Simulation summary

crystal, symmetry, theory, CIE L*, redness (a*), CIE 1976 b* coordinate, C* value in CIELAB color space
Ca₅Zn₄, C2/m, DFT (r2SCAN), 88, 2, 6, 6
Au₂Sn₂Sr, C2/m, DFT (r2SCAN), 75, 5, -6, 8
CuPt₂Si₂Sr, P-3m1, DFT (r2SCAN), 83, -7, 20, 21
Ti2Ta2In, I4/mmm, DFT (r2SCAN), 78, 4, 8, 9
AuMg₄Sn, R-3m, DFT (r2SCAN), 67, 19, -10, 21
EuPPd, P6₃/mmc, DFT (r2SCAN), 72, 0.00, 5, 5
GaLa₂Si, Amm2, DFT (r2SCAN), 74, 0.00, -3, 3
Au₂BaSiSn, P4/nmm, DFT (r2SCAN), 75, -2, -1, 2
Cu₃SbSe₄, P-43m, DFT (r2SCAN), 60, 5, -7, 8
Ca₄Pd₅Sc, P4/mmm, DFT (r2SCAN), 83, 2, 17, 17
AuInMg, F-43m, DFT (r2SCAN), 92, -11, 40, 42
InMg₄Ni, C2/c, DFT (r2SCAN), 87, 0.00, -2, 2
Y2Pt4InSn3, P-4m2, DFT (r2SCAN), 72, 2, 5, 6
Ni₃PdSb₄Sr₂, P-4m2, DFT (r2SCAN), 69, 8, 9, 12
AgCuSb₂Se₄, C2, r2SCAN+rVV10, 74, -1, 1, 1
BaPd9Ge2, I41/amd, DFT (r2SCAN), 81, 1, 1, 2